DFT results

compound; system; functional; remark; result
Ru(dmpd)2 adsorbed on Ru(0001) precovered with 10.1 H per nm²; 1.59 nm² cell, dmpd: 2,4-dimethylpentadienyl; rev-vdW-DF2; the search may have missed a lower arrangement of the layer; adsorbate-induced work function change -1.22 eV
Al(dmap)(CH3) adsorbed on Al/Cu-terminated η2-CuAl(001) (axes b < c < a); dmap: 1-dimethylamino-2-propoxide; rev-vdW-DF2; -; "adsorption-induced work function shift Δφ for a surface area of 1.23 nm² per adsorbate -1.39 eV; upper end of the adsorbate's harmonic vibrational spectrum 3055 cm⁻¹"
Si2Cl6 adsorbed on bare Ti(0001); coverage 0.84 per nm², intact; r²SCAN+rVV10; "the slab's magnetism is unchecked; the slab's magnetism is probably much exaggerated; at best metastable, as a reacted form is lower in r2SCAN+rVV10"; "work function shift upon adsorption -0.62 eV; absolute net spin population of the adsorbate from Hirshfeld analysis 0.50 μ_B"
octafluorocyclobutane adsorbed on bare Al(111); non-dissociative adsorption, θ = 0.91 nm⁻²; r²SCAN+rVV10; -; work function shift upon adsorption -0.08 eV
AlH(CH3)2 on CH3-covered, Al-terminated Al3Ta(110) (CH3 coverage 8.6 nm⁻²); simulation cell of 1.4 nm² in the surface plane; rev-vdW-DF2; "an adsorbed state may be short-lived; the layer has a lower arrangement that the search missed"; "adsorbate-induced work function change 0.29 eV; upper end of the adsorbate's harmonic vibrational spectrum 3000 cm⁻¹"